First-principles data

- V2Ir3Mg (P4/mmm): DFT-r2SCAN electronic density of states near the Fermi level (within about 0.2 eV) 0.886 states/eV per atom, Drude plasma energy ħω_p averaged over directions 5.523 eV, intraband plasma energy for polarisation parallel to the basal plane 5.916 eV, free-carrier plasma energy in the c direction 4.637 eV, product of resistivity and electron mean free path, averaged over directions 8.051 10⁻¹⁶ Ω m², product of resistivity and electron mean free path in the ab plane 6.737 10⁻¹⁶ Ω m²
- Mg2Cd3SeTe4 (I-4m2), at 1 GPa: M06-SX calculated bandgap 2.08 eV
- Ag2HgGeS2Te2 (C2): DFT-r2SCAN lowest zone-center optical phonon frequency (negative if imaginary) 22.80 cm-1
- InKS (P21/m), +3% biaxial strain in the (001) plane: PET-OMat-S (machine-learned potential) cell volume per atom 33.6 A^3/atom
- NbCr7 (I4/mmm): DFT-PBEsol (remark: without LO-TO splitting) highest optical phonon frequency at Γ 331 cm-1
- Ti3C2Sn MAX phase: DFT-HSE06 calculated bandgap 0.00 eV
- Ti3NbAl2C2 (P3m1): DFT-PBEsol cell volume per atom 13.8 A^3/atom
- MgCsSbCl6 (P312): DFT-PBEsol elastic modulus C33 16.90 GPa, elastic modulus C44 6.14 GPa, ν_VRH 0.347, vL (polycrystal) 2.890 km/s, speed of sound (shear waves, polycrystal) 1.398 km/s, ΘD (elastic) 145.4 K
- Mo2Ge (P-3m1): MS2 electronic density of states near the Fermi level (within about 0.2 eV) 0.738 states/eV per atom, mean Fermi velocity ⟨vF⟩ 5.618 10⁵ m/s
- AgTlSnCl5F (P1): r²SCAN+rVV10 d_max from Tl to its first coordination shell 2.615 angstrom
- Mn2N (P63/mmc), at 4 GPa: DFT-r2SCAN a 2.595 angstrom, lattice parameter c 8.736 angstrom, calculated density 8.076 g/cc, mean nearest-neighbour (NN) spacing 1.940 angstrom, minimum distance from N to its nearest neighbors 1.940 angstrom, d_max from N to its first coordination shell 1.940 angstrom; vs experiment: Mn2N (phase not stated) at ambient pressure: density 6.51 g/cm³ (X-ray); Mn2N (ζ, hP3, P63/mmc) at ambient pressure: a = 2.83 Å
- AlInCu2Te2Se2 (P1): DFT-r2SCAN lowest zone-center optical phonon frequency (negative if imaginary) 58.51 cm-1
- Nb2Ta2CN (P3m1), +1% biaxial strain in the (0001) plane: DFT-r2SCAN (remark: without LO-TO splitting) highest optical phonon frequency at Γ 622 cm-1
- GaNb4SiN2 (P-6m2): PET-OMat-S (machine-learned potential) elastic modulus C44 130.8 GPa, ν_VRH 0.344, vL (polycrystal) 5.915 km/s, speed of sound (shear waves, polycrystal) 2.887 km/s, ΘD (elastic) 399.1 K
- As2SSe2 (C2/m): HSE06+D3(BJ) cell volume per atom 21.8 A^3/atom
- PtLa2Se (R-3m): DFT-HSE06 electronic density of states near the Fermi level (within about 0.2 eV) 0.467 states/eV per atom, mean Fermi velocity ⟨vF⟩ 2.793 10⁵ m/s, Voigt–Reuss–Hill shear modulus 21.31 GPa, Hill-averaged Young's modulus 57.82 GPa, elastic modulus C11 101.2 GPa, elastic modulus C12 44.69 GPa